DFT results

An In atom (with a share of the trapped electrons; neighbours O at 2.15, 2.22, 2.30, 2.41 and 2.50 Å; nearest metal Ga at 2.80 Å; 1.76 Å from the defect) at an O vacancy holding one H (charge -1; as H on metal; the missing O was bonded to 1 In, 1 Ga and 1 Zn; nearest metals Ga at 1.5 Å, In at 1.8 Å, Zn at 2.1 Å, In at 3.6 Å and In at 3.6 Å) in amorphous In-Ga-Zn-O (In:Ga:Zn = 2:1:1) was studied in HSE06 ΔSCF on r2SCAN geometries (remark: not checked against measurements; a learned potential made the glass; it may ionize in a larger cell; metals trap two of the electrons, and in HSE06 such forms are almost never as stable as charge +1; without the cell's charged background, about 0.2 eV higher per unit of positive charge), where its In 3d binding energy relative to the average for indium in the defect-free film equals -0.79 eV.
Within PBEsol ΔSCF on r2SCAN+rVV10 geometries, a C atom (bonded to 3 H and S) of intact adsorbed MeSH on bare Ge(100), with buckled dimers (p(2×2)) (coverage 0.78 per nm²) (remark: not checked against measurements; less sure, as electrons probably drifted into a level that the hole pulls down) is found to have a core-level C 1s binding-energy shift (relative to C bonded to 3 H and S in gaseous MeSH) of -1.22 eV.
La on Hf's site in HfO2 in Pca21 (charge +1, spin 1, about C1 symmetry, nucleus: Hf with 7 O at 2.02 to 2.23 Å, 2.19 Å from the atom with the most spin) was studied in r2SCAN on HSE06 geometries (remark: a lower, rearranged state exists; the defect's images may have set the spin's place; the electron may be partly the host's own), where its N↑ − N↓ in the atom's Voronoi cell equals -0.016 electrons.
Within ωB97M-V/C-PCM//B3LYP-D4, the aqueous cleavage of the Si-O bond of Si(OH)-O at a bridgehead of the cage Si(OSiH2O)3SiH (a cluster model of SiO2) by water (3 further explicit waters, in pure water, an alternative to the lowest path found, associative path) (remark: this method missed its lab check; rough, as a constrained structure stands in for a saddle) is found to have a Gibbs free energy barrier at 25 °C (largest rise from the reactants or any preceding minimum) of 106.0 kJ mol⁻¹.
Within r2SCAN on HSE06 geometries, a nearest-neighbor H$_{\mathrm{i}}$–Mn$_{\mathrm{Ga}}$ pair in hexagonal gallium(III) nitride (charge 0, spin 5/2, about C3v symmetry, nucleus: Ga with 4 N at 1.90 to 1.96 Å, 3.28 Å from the atom with the most spin, mean of 6 alike) (remark: the isotropic part lacks core polarization; in a test radical the isotropic part was over 25% off the all-electron value) is found to have a gallium-69 contact hyperfine constant of 17.4 MHz and an anisotropic part (A∥ − a$_{iso}$)/2 of the ⁶⁹Ga hyperfine interaction of 0.87 MHz.
Within r2SCAN on HSE06 geometries, a nearest-neighbor H$_{\mathrm{i}}$–Ge$_{\mathrm{Al}}$ pair in 2H-aluminum nitride (charge -1, spin 1/2, about Cs symmetry, nucleus: Al with 4 N at 1.87 to 1.90 Å, 6.23 Å from the atom with the most spin, mean of 2 alike) (remark: this charge is never the stable one) is found to have a ²⁷Al nuclear quadrupole coupling constant (NQCC) of 2.24 MHz and a N↑ − N↓ in the atom's Voronoi cell of 0.002 electrons.
an Ir atom dissolved interstitially in amorphous Si$_2$N$_2$O (charge +1, Fermi level at mid-gap, mean over cells' lowest sites) was studied in DD-PBE0 on r2SCAN geometries (remark: not checked against measurements; a learned potential made the glass; the guest binds to a flaw of the glass in some cells), where its E$_{sol}$ (ref. free Ir atom) equals -2.73 eV.
An ordered monolayer of the carboxylic acid C19H38O2 (R-COOH → RCOO* + ½ H2, R = octadecyl) on clean Ta-terminated θ-TaN(0001) (4.48 molecules per nm², 1 per cell) was studied in rev-vdW-DF2 (remark: not checked against measurements), where its φ (uncoated substrate) equals 5.30 eV.
Within HSE06, interstitial Ge in rhombohedral LaAlO3 in R-3c (in the lowest form on its migration path) (remark: rough, as the host's stress is far from linear; depends on the cell's size; a rival form or path lies close; not checked against measurements) is found to have a defect relaxation volume for q = 0 of 26.9 Å3.
SiH$_2$ on Si-terminated Mo$_3$Si(110) with 17.7 F atoms per nm² preadsorbed (1.35 nm² cell) was studied in RPBE//rev-vdW-DF2 (remark: the same calculation in rev-vdW-DF2 missed its lab check on clean surfaces; the surface itself rearranges; the layer rearranges into a higher form than its reference, and a lower one may exist; an adsorbed state may be short-lived), where its formation energy w.r.t. SiH$_4$(g) + H$_2$(g) equals 1.94 eV and its E$_{ads}$ − E$_{ads}$(clean surface), positive if weaker equals 2.54 eV.
Within r2SCAN+rVV10, wurtzite-type GaN substituted with calcium on 18.8% of the cation sites and compensating nitrogen vacancies on 6.25% of the nitrogen sites (stress-free, one quasi-random Ga39Ca9N45 cell) (remark: not checked against measurements) is found to have a cell length a of 3.278 Å and a lattice parameter c of 5.277 Å.
Within ωB97X-D3(BJ), gas-phase Sn(N(CH$_3$)$_2$)4 + HI → Sn(N(CH$_3$)$_2$)3I + HN(CH$_3$)$_2$ is found to have a ΔS$_r$(T = 298 K, P = 1 bar) of 26.2 J/(mol K) and a zero-point energy correction to the reaction enthalpy of 17.6 kJ mol⁻¹.